formula; case; functional; electrons lost by Cd according to Bader charge analysis [e]; Hirshfeld magnetic moment of Cd [Bohr magnetons]; M_tot [Bohr magnetons]; shortest Cd-W distance [Å]
one Cd atom on free-standing monolayer 1H-WS2 with two neighbouring empty S columns; where it lands; r2SCAN+rVV10; 0.48; 0.00; 0.0; 2.81